crystal	symmetry	method	remark	ΔH_f [eV per atom]
HfCo3	Pm-3m	SCAN	-	-0.2
NaCa2AsO	P4/mmm	MACE-MPA-0+D3(BJ) (machine-learned potential)	-	-1.8
Al8PAs5Sb2	R3m	r²SCAN	-	-0.5
SnHgBe2Te4	P3m1	r²SCAN	-	-0.2
Rb4TeSeS4	Cm	WC	doubtful: it includes the strain energy of another functional's geometry	-0.8
CuHg2AlSe4	I-42m	PET-OMat-S (machine-learned potential)	-	-0.4
Ti2CuAl5	P4/mmm	mBEEF	doubtful: it includes the strain energy of another functional's geometry	-0.3
AgSnSb	F-43m	HSE06	doubtful: it includes the strain energy of another functional's geometry	0.1
Fe3PdN	Pm-3m	SCAN	-	-0.2
CsNaLiAs	R3m	LDA	-	-0.5
CaZnGa4O8	F-43m	WC	-	-2.0
In4BNP4	R3m	HSE06	-	0.1
RbK2TeH	P4/mmm	MACE-MPA-0 (machine-learned potential)	-	-0.7
In3AlP2As2	Cmm2	PBEsol	-	-0.3
ScTi2Zn6	P6/mmm	AM05	doubtful: it includes the strain energy of another functional's geometry	-0.2
Ir4Bi4TeSe3	R3	PET-OMAD-S (machine-learned potential)	-	-0.2
MgV2O5	Cmcm	r2SCAN+rVV10	doubtful: it includes the strain energy of another functional's geometry	-2.8
Sb2SSeTe	P21/m	r2SCAN+D3(BJ)	-	-0.2
BiRhCl6	C2	HSE06+D3(BJ)	-	-1.0
HfTiNS	P-3m1	r²SCAN	-	-1.7
HfTi3N4	Pmmm	MS-PBEl	doubtful: it includes the strain energy of another functional's geometry	-1.7
ZnCd4Se5	I-4	r2SCAN+SOC	-	-0.8
Pb2CdSSe2	Imm2	PET-MAD-S 1.6 (machine-learned potential)	-	-0.7
Au2ZnSnTe4	I-4	PBEsol	-	-0.1
Pb3SiO8	R-3	AM05	doubtful: it includes the strain energy of another functional's geometry	-1.1
ScCdPd4	F-43m	HSE06	-	-0.7
Rb2ZnSnTe4	I-42m	LDA	doubtful: it includes the strain energy of another functional's geometry	-0.6
Rb2Cs2HgP2	R-3m	LDA	doubtful: it includes the strain energy of another functional's geometry	-0.4
RuRh2Zn	Cmmm	r²SCAN	-	-0.1
CoPtGeSi	Pmc21	TPSS	doubtful: it includes the strain energy of another functional's geometry	-0.5
Eu4O4SeS	C2/m	r²SCAN	-	-2.8
RbNaH2I4	I222	MACE-MPA-0 (machine-learned potential)	-	-0.8